{"compound": "BaS₂", "space_group": "#15", "method": "r²SCAN", "D_calc [g/cm³]": 3.74, "formation energy with respect to competing phases [meV/atom]": -8, "cohesive energy [eV/atom]": 4.32, "observed": "density 3.84 g/cm³ (YbS2 type, single crystal, X-ray density, X-ray diffraction)"}
{"compound": "In₄Hg₂P₅Se", "space_group": "#8", "method": "r²SCAN+rVV10", "D_calc [g/cm³]": 5.86, "formation energy with respect to competing phases [meV/atom]": 98, "cohesive energy [eV/atom]": 2.90, "density of states at the Fermi level [per eV per atom]": 0.28}
{"compound": "Ga₂SbAs", "space_group": "#31", "method": "r²SCAN+rVV10", "D_calc [g/cm³]": 5.51, "cohesive energy [eV/atom]": 3.28}
{"compound": "BiGeAsO₆", "space_group": "#149", "method": "r²SCAN", "D_calc [g/cm³]": 7.06, "cohesive energy [eV/atom]": 4.44}
{"compound": "SnCaNaBrCl₄", "space_group": "#14", "method": "r²SCAN+rVV10", "D_calc [g/cm³]": 3.17, "formation energy with respect to competing phases [meV/atom]": 43, "cohesive energy [eV/atom]": 3.63}
{"compound": "Zr₂MgB₄C", "space_group": "#166", "method": "r²SCAN", "D_calc [g/cm³]": 5.01, "formation energy with respect to competing phases [meV/atom]": 154, "cohesive energy [eV/atom]": 6.33, "density of states at the Fermi level [per eV per atom]": 0.16}
{"compound": "SbTe4", "space_group": "C2/m", "method": "rev-vdW-DF2", "D_calc [g/cm³]": 6.48, "formation energy with respect to competing phases [meV/atom]": 53, "density of states at the Fermi level [per eV per atom]": 0.48}
{"compound": "WBaO₃F₂", "space_group": "#57", "method": "r²SCAN", "D_calc [g/cm³]": 5.96, "formation energy with respect to competing phases [meV/atom]": 37, "cohesive energy [eV/atom]": 5.99}
{"compound": "Mg3B5C", "space_group": "R32", "method": "r²SCAN", "D_calc [g/cm³]": 2.82, "formation energy with respect to competing phases [meV/atom]": -2, "cohesive energy [eV/atom]": 5.04, "density of states at the Fermi level [per eV per atom]": 0.09}
{"compound": "Be3TeO6", "space_group": "R-3", "method": "r²SCAN", "D_calc [g/cm³]": 3.77, "formation energy with respect to competing phases [meV/atom]": 258, "cohesive energy [eV/atom]": 5.03}
{"compound": "WBSe₃", "space_group": "#166", "method": "r²SCAN+rVV10", "D_calc [g/cm³]": 7.60, "formation energy with respect to competing phases [meV/atom]": 6, "cohesive energy [eV/atom]": 5.02}
{"compound": "Au₆Ag₉KRb₂", "space_group": "#65", "method": "r²SCAN", "D_calc [g/cm³]": 9.86, "formation energy with respect to competing phases [meV/atom]": 51, "cohesive energy [eV/atom]": 2.82, "density of states at the Fermi level [per eV per atom]": 0.21}
{"compound": "Ni₂LaSi₂", "space_group": "#139", "method": "r²SCAN", "D_calc [g/cm³]": 6.37, "formation energy with respect to competing phases [meV/atom]": -9, "cohesive energy [eV/atom]": 5.29, "density of states at the Fermi level [per eV per atom]": 0.72}
{"compound": "Mn₄Zn₃CdS₈", "space_group": "#35", "method": "r²SCAN", "D_calc [g/cm³]": 3.86, "formation energy with respect to competing phases [meV/atom]": 11, "cohesive energy [eV/atom]": 3.65}
{"compound": "NiAs-type BaO", "space_group": "P63/mmc", "method": "r²SCAN", "D_calc [g/cm³]": 6.01, "formation energy with respect to competing phases [meV/atom]": 121, "cohesive energy [eV/atom]": 5.07, "observed": "BaO (Fm-3m): density 5.992 g/cm³, cohesive energy 983 kJ/mol (298 K, standard enthalpy of atomisation)"}
{"compound": "AlYS₃", "space_group": "#62", "method": "r²SCAN", "D_calc [g/cm³]": 3.66, "formation energy with respect to competing phases [meV/atom]": 46, "cohesive energy [eV/atom]": 5.11}